Calculated properties

Within r2SCAN with HSE06 band edges, interstitial Au (Au_{i}) in cubic STO in Pm-3m, no. 221 (remark: a lower state may be missing) is found to have a 0–0 transition energy for hole capture starting from charge state +1 of 1.85 eV, a relaxation energy E_rel (hole capture, initial charge +1) of 1.15 eV and a classical hole capture barrier (q = +1) of 0.10 eV.
the reaction SiClN(C(CH3)(NCH(CH3)2))(CH(CH3)2)* → SiN(C(CH3)(NCH(CH3)2))(CH(CH3)2)* + Cl* at the Ni/Si-terminated NiSi(010) surface, with lattice constants b < a < c was studied in RPBE//rev-vdW-DF2 (remark: may include a sideways shift of the top layer, which this method favours), where its E_a from the adsorbed reactant equals 0.68 eV.
Within DFT-r2SCAN, Ti replacing Mg next to Ga replacing Mg (Ti_{Mg}–Ga_{Mg}) in magnesium oxide (MgO) in Fm-3m, no. 225 (ground-state configuration in each charge state) (remark: the pair may not be bound; not checked against measurements) is found to have a relaxation volume in charge state +2 with the Fermi level at the valence band maximum of 3.4 Å3 and a relaxation volume for q = +2, E_F at the CBM of 23.0 Å3.
Within DFT-PBEsol, the band of the symmetric C-H stretch of CH2 bonded to C and Zn (one mode per cell) at the reacting site after the step ZnEt2 → ZnEt* + Et* on clean Ru(0001) (cell area 1.0 nm²) (remark: such values missed their lab check in r2SCAN+rVV10; the product may have lower forms) is found to have a harmonic wavenumber of 2946 cm-1.
The reaction AsH3(g) + CH3* → AsH2* + CH4(g) (exchange with a surface group; the molecule's H atom bonds to the surface group's C atom, and the rest of the molecule stays on the surface) at a surface Ga atom at the trench's edge on otherwise clean GaAs(001)-β2(2×4) (a neighbouring As bears H, 2.55 nm² cell) was studied in rev-vdW-DF2//r2SCAN+rVV10 (remark: not checked against measurements), where its ΔE_rxn from the separated reactants to the separated products equals -0.43 eV, its overall reaction energy at the best site found, separated reactants to separated products equals -0.94 eV, its product-complex energy relative to the separated reactants (products adsorbed, not yet desorbed) equals -0.60 eV and its energy cost of desorbing the gaseous product from the surface equals 0.18 eV.
An O atom (bonded to 4 In; to 3 In without the defect; 3.01 Å from the defect) at interstitial H (charge -1; as H on metal; nearest metals In at 1.8 Å, In at 1.9 Å, In at 2.8 Å, Ga at 3.1 Å and In at 3.5 Å) in amorphous In-Ga-Zn oxide (In:Ga:Zn = 5:1:6) was studied in DFT-r2SCAN (remark: not checked against measurements; a learned potential made the glass; usually not the lowest form at this charge; includes a lasting rearrangement of the glass; without the cell's charged background, about 0.2 eV higher per unit of positive charge; with the core hole its sign may differ), where its initial-state O 1s core-level binding energy shift relative to the O average in the defect-free film equals -0.32 eV and its change in the atom's initial-state O 1s binding energy on introducing the defect equals 0.32 eV.
Within harmonic transition-state theory on rev-vdW-DF2, the SiBrCl3* → SiBrCl2* + Cl* step on ZrSi2(021) with Si termination and axes c < a < b (remark: this method missed its lab check on barriers; DFT didn't follow the whole path) is found to have a log10 k_fwd (s⁻¹) at 200 °C of 10.1, a log10 k_fwd (s⁻¹) at 300 °C of 10.5, a log10 k_fwd (s⁻¹) at 400 °C of 10.8, a base-10 logarithm of the per-site reverse rate constant in s⁻¹ at 300 °C and unit coverages of -4.4 and a log10 of the reaction probability per incident gas molecule at 300 °C of -2.9.
Within DD-r2SCAN, Cu on Zn's site next to Ga on Zn's site in wurtzite ZnO in P63mc (in its lowest form at each charge) (remark: not checked against measurements) is found to have a minimum eigenvalue of the elastic dipole tensor P(q = +1), electron chemical potential at the VBM (positive for a defect that expands the host) of -1.1 eV, an intermediate principal double-force moment of the defect (elastic dipole, positive = expansive), charge +1, Fermi level at the top of the valence band of 1.2 eV and a maximum principal elastic dipole, charge +1, E_F − E_VBM = 0 (positive for expansion) of 2.3 eV.
Within DFT-r2SCAN, interstitial Li next to Mg replacing Si (Li_{i}–Mg_{Si}) in α-quartz silica in P3_221, no. 154 (ground-state configuration in each charge state) (remark: not checked against measurements) is found to have a relaxation volume in charge state -1 with the Fermi level at the valence band maximum of 23.5 Å3, a relaxation volume for q = -1, E_F at the CBM of 8.6 Å3, a dE_f/dε_∥ ((001) biaxial strain, tension positive, charge state -1, E_F = E_VBM) of -129 meV/%, a lowest slope of formation energy vs. tensile strain among defect orientations, uniaxial stress along [100], charge -1, Fermi level at the valence band maximum of -80 meV/% and a strain coefficient of the formation energy (tension positive) for uniaxial loading along [100] with free lateral relaxation, most positive over orientations, charge -1, Fermi level at E_V of -2 meV/%.
Lu on Hf's site in HfO2 in Pca21 (charge 0, spin 1/2, about C1 symmetry, nucleus: Hf with 7 O at 2.03 to 2.24 Å, 2.24 Å from the atom with the most spin) was studied in DFT-HSE06 (remark: a lower, rearranged state exists; the defect's images may have set the spin's place; the electron may be partly the host's own; the isotropic part lacks core polarization), where its ¹⁷⁷Hf HFC principal value A_ii (lowest in magnitude) equals -7.16 MHz, its ¹⁷⁷Hf A-tensor eigenvalue of intermediate magnitude equals -8.12 MHz and its ¹⁷⁷Hf A-tensor eigenvalue of largest magnitude equals -8.53 MHz.
conversion of adsorbed Mo((CH3)3CN)2(N(CH3)2)2 into Mo(CH3C(CH2)(CH3)N)((CH3)3CN)(N(CH3)2)2* plus adsorbed H on Mo(321), CO precoverage 5.4 nm⁻² (surface cell area 1.67 nm²) was studied in optB88-vdW//rev-vdW-DF2 (remark: the same calculation in rev-vdW-DF2 missed its lab check on clean surfaces' barriers), where its E_a from the adsorbed reactant equals 0.71 eV, its energy of the activated complex relative to the reactant in the gas phase equals -2.81 eV and its ΔE_a,app (covered − clean), with gas-phase reference states equals 1.24 eV.
Ga replacing Sn next to Al replacing Sn (Ga_{Sn}–Al_{Sn}) in rutile tin dioxide (charge -1, spin 1/2, about Cs symmetry, nucleus: Al with 6 O at 1.87 to 2.09 Å, part of the defect, 2.09 Å from the atom with the most spin) was studied in PBEsol on HSE06 geometries (remark: the isotropic part lacks core polarization), where its ²⁷Al isotropic hyperfine coupling constant equals -14.1 MHz and its ²⁷Al anisotropic hyperfine constant b (A∥ = a + 2b) equals 0.49 MHz.
The band of the N-H stretch of weakly hydrogen-bonded NH bonded to three Ti (4 modes per cell) at the reacting site after the step N-H* + MoO2Cl2 → N-MoO2Cl* + HCl on TiN(111) with a full layer of NH in place of the next N layer (cell area 0.9 nm²) was studied in rev-vdW-DF2 (remark: not checked against measurements; an idealized termination; the product may have lower forms), where its absolute IR intensity A per cell (E-field perpendicular to the surface) equals 51 km/mol.
A neutral Si atom on As's site in clean InAs(110) (1.57 nm² cell) was studied in r2SCAN+rVV10 (remark: this method missed its lab check), where its E(top layer) − E(layer 6) equals -0.05 eV, its energy change on moving the atom from the sixth layer to the second layer equals -0.04 eV, its segregation energy from the sixth atomic layer to the third atomic layer, negative if favourable equals 0.01 eV and its segregation energy to the 4th atomic layer from the 6th (negative = energetically favored) equals -0.02 eV.
One H2 molecule in hydrogenated silicon-rich silicon nitride (SRN, a-SiN:H, H atomic fraction 13%) represented by Si52N56H16 was studied in transition-state theory on r2SCAN on r2SCAN+rVV10 geometries (remark: not checked against measurements; the glass is a bond-switching model; uncertain by an order of magnitude or more; a real film may be far more permeable; in some cells what the saddle joins is unconfirmed, or a lower path may be missing, or the top is approximate, as no saddle converged), where its log₁₀[P/(mol m⁻¹ s⁻¹ Pa⁻¹)] for the dilute gas at 25 °C, 5-cell median equals -43.9, its log₁₀[P/(mol m⁻¹ s⁻¹ Pa⁻¹)] for the dilute gas at 200 °C, 5-cell median equals -32.6 and its log₁₀[P/(mol m⁻¹ s⁻¹ Pa⁻¹)] for the dilute gas at 400 °C, 5-cell median equals -26.9.
B in place of one Ni atom 4.0 Å below the ferromagnetic Ni(111) surface was studied in rev-vdW-DF2, where its z(B) − z(top atoms of clean surface) equals -4.22 angstrom, its Δr(B) relative to the lattice site equals 0.40 angstrom, its B–Ni NN distance equals 2.15 angstrom, its QTAIM charge of B equals -0.10 e, its ΔM_slab equals -2.0 μB and its maximum host-atom displacement Δr_max equals 0.16 angstrom.
Within LAK on r2SCAN geometries, a Ga atom (bonded to 4 O; to 5 O without the defect; 3.67 Å from the defect) at an O vacancy holding one H (charge +1; as H on metal; the missing O was bonded to 3 In and 1 Ga; nearest metals In at 2.5 Å, In at 2.5 Å, In at 2.7 Å, Ga at 2.7 Å and In at 3.0 Å) in amorphous In-Ga-O with In:Ga = 1:1 (remark: such values missed their lab check; a learned potential made the glass; includes a lasting rearrangement of the glass; the sign means little, as η is near 1) is found to have a C_Q (e²qQ/h) of ⁷¹Ga of -16.2 MHz.
Nb substituting for Rh at the Σ5 (310)[001] symmetric tilt grain boundary in RhAl with the CsCl structure (Rh substitutional site, 2.1 Å off the boundary plane, 1 solute/0.84 nm²) was studied in DFT-r2SCAN (remark: not checked against measurements), where its segregation energy from substitutional solution in the RhAl bulk (negative when the solute is bound) equals -0.49 eV.
interstitial H in a non-crystalline In-Ga-Zn mixed oxide (In:Ga:Zn = 2:1:3 by moles of metal) (mean across sites) was studied in HSE06 (relaxed in HSE06) + transition-state theory with r2SCAN prefactors (remark: a learned potential made the glass; not checked against measurements; in r2SCAN it would probably ionise first at some sites), where its log10(rate/s⁻¹) at T = 100 °C, metal-bound H hopping to another metal by the lowest-barrier path, charge -1 equals 3.4.
P on the In site next to Cd replacing In (P_{In}–Cd_{In}) in zinc-blende indium phosphide in F-43m, no. 216 (charge -1, C1 symmetry, atom: the defect's P, with 3 P as neighbours) was studied in DFT-r2SCAN, where its on-site force constant along the stiffest axis (all other atoms fixed) equals 12.1 eV/Å², its intermediate principal value of the onsite force-constant tensor Φ_ii (all other atoms clamped) equals 10.9 eV/Å² and its on-site IFC (softest axis, other atoms fixed) equals 5.84 eV/Å².
The reaction O-H* + (O)2AlMe* → (O)3Al* + CH4 (later ligand exchange; following O-H* + AlMe3 → O-AlMe2* + CH4 and then O-H* + O-AlMe2* → (O)2AlMe* + CH4; the grafted Al is bonded to two O and one OH of the surface) on hydroxyl-covered α-Al2O3(0001) surface bearing 15.3 bridging OH groups nm⁻² (1.37 nm² surface cell) was studied in rev-vdW-DF2//r2SCAN+rVV10 (remark: r2SCAN+rVV10 missed its lab check on barriers), where its reaction barrier equals 1.02 eV and its activation energy of the reverse reaction starting from the adsorbed products equals 1.09 eV.
An O atom (bonded to 1 Ga and 2 Zn; 3.90 Å from the defect) at an O vacancy holding one H (charge -1; as H on metal; the missing O was bonded to 2 Ga and 2 Zn; nearest metals Ga at 1.8 Å, Zn at 2.1 Å, Zn at 2.1 Å, Ga at 2.4 Å and Ga at 3.3 Å) in amorphous Ga-Zn-O with Ga:Zn = 2:1 was studied in DFT-r2SCAN (remark: such values missed their lab check; a learned potential made the glass; metals trap two of the electrons; includes a lasting rearrangement of the glass), where its ¹⁷O C_Q equals -4.44 MHz and its quadrupolar asymmetry parameter η_Q equals 0.79.
the (V_O + N) complex near the interface of a HfO2/SiO2 stack on a Si(001) substrate (0.1 Å into the amorphous SiO2 from interface 1, the upper (001) face of silicon against SiO2) was studied in DFT-r2SCAN (remark: one site in one model; not checked against measurements), where its passivation reaction energy ΔE_r (products minus reactants, N2 molecules as the atom reservoir, E_F at mid-gap of Si) equals -0.67 eV and its reaction energy for passivation by NH3 with release of 3/2 H2 (E_F at Si mid-gap, negative = exothermic) equals 0.32 eV.
Within B2GP-PLYP-D3(BJ)//ωB97X-D3(BJ), the gas-phase dissociative electron attachment e⁻ + W(CO)5(NMe3) → W(CO)4(NMe3)⁻ + CO (remark: not checked against measurements) is found to have a thermochemical reaction threshold ΔE(0 K) of 0.62 eV.
Within DFT-r2SCAN, a suspended (10-11)-oriented film, 2.9 nm in thickness, of titanium (Ti) in P6_3/mmc, no. 194 (slab of 26 atomic layers cleaved to leave Ti 0.37 Å above the underlying plane on each face) (remark: magnetic here, unlike the bulk, perhaps spuriously; functionals differ widely on its moments) is found to have a largest local magnetic moment on any atom of 1.12 μB, a minimum local magnetic moment (negative if antiparallel to the largest) of -0.14 μB and a summed site magnetic moments Σm_i per 26-atom cell of 3.10 μB.
Within optB88-vdW//rev-vdW-DF2, the reaction CH3CH2OH* → CH3CH2O* + H* on Rh(111) precovered with 1.9 (EtCp) per nm² (1.57 nm² cell) (remark: the same calculation in rev-vdW-DF2 missed its lab check on clean surfaces' barriers) is found to have an E_a from the adsorbed reactant of 0.65 eV and a reverse activation energy relative to the separately adsorbed products of 0.76 eV.
adsorbed SiH2Cl2 on Ge(111):Cl with every surface Ge site bearing one Cl (undissociated, 0.80 molecules/nm²) was studied in HSE06-D3//r2SCAN+rVV10 (remark: not checked against measurements), where its adsorption energy (negative if bound) equals -0.30 eV.
Within r2SCAN-D4/SMD//B3LYP-D4, the Hf-O cleavage reaction in the wet etch of Hf silicate by aqueous HF2⁻ (model cluster HfF3-OSi(OH)3) (3 additional explicit water molecules, 1 M etchant, pathway in which the metal first binds the incoming group) (remark: this method missed its lab check; includes the metal's uptake of water; the metal may hold too few waters; forms with a further bridge, which can be much lower, were left out) is found to have a relative Gibbs energy of TS4 (Hf-O bond breaking, 25 °C, separated reactants set to zero) of -113.4 kJ/mol.
Within DFT-PBEsol, O at the coincidence interface of Cu(111) with W(110) (one solute atom per 1.11 nm², matched at 10:8 surface cells, rotated by 5.3°, W strained by -0.3% and -2.3%) (remark: the same calculation in r2SCAN missed its lab check; an idealized interface, with no sites tried inside the W; the conductor would break within itself first) is found to have a solute-induced change in the work of separation per solute atom in the Rice-Wang model, solute on the W side after fracture (negative = embrittling) of -2.91 eV.
A C atom (bonded to 3 H and O; one of 4 alike) of intact adsorbed Ti(OMe)4 on (OH + H)/Si(100)-(2×1) (one pair per dimer, all OH on one side of the row) (coverage 0.85 × 10¹⁴ cm⁻²) was studied in HSE06 ΔSCF on r2SCAN+rVV10 geometries (remark: not checked against measurements; the surface is metastable, as it has a lower form; at best metastable, as a reacted form is lower), where its core-level C 1s binding-energy shift (relative to C bonded to 3 H and O in gaseous Ti(OMe)4) equals -0.89 eV.
The reaction Sn-O + H2 → Sn-H + H-O of one molecule with one Sn-O bond in amorphous ZnSnO3 (at one 1.96 Å bond picked for a low product, with the attacked Sn bonded to 5 O, and the leaving O to 1 Sn and 2 Zn at angles of 110° and 112° to the bond) was studied in rev-vdW-DF2 on r2SCAN+rVV10 geometries (remark: the same calculation in r2SCAN+rVV10 missed its lab check on reaction energies; a learned potential made the glass; other bonds change too; the search is unsure in glasses with a metal; reducing the cations instead may be far more favourable; the attacked bond doesn't fully break), where its energy change on reaction, starting from the free gas and the gas-free glass (negative when favoured) equals 0.14 eV.
Within HSE06 (partly with r2SCAN force constants) + T-matrix and Boltzmann transport, Mo on B's site in cubic BAs in F-43m (neutral, 1 unpaired electron, 1e20 defects/cm³) (remark: the same calculation in r2SCAN missed its lab check; leaves out scattering by the defect's spin or reorientation; rough, as its electronic state depends on the k-points) is found to have an average inverse phonon lifetime due to defects at 1.5 THz of 1.1 ns⁻¹, an average inverse phonon lifetime due to defects at 2 THz of 5.8 ns⁻¹, an average inverse phonon lifetime due to defects at 3 THz of 280 ns⁻¹, an average inverse phonon lifetime due to defects at 4 THz of 94 ns⁻¹, an average inverse phonon lifetime due to defects at 6 THz of 80 ns⁻¹ and an average inverse phonon lifetime due to defects at 8 THz of 46 ns⁻¹.